| Formula | Space group | Theory | Remark | Average of the 5 shortest interatomic distances from the Cd site [Å] |
|---|---|---|---|---|
| BaCdNH | #186 | r²SCAN | doubtful: two programs disagree under PBEsol | 2.488 |
| Pb2Cd2SSe3 | #8 | PBEsol | - | 2.793 |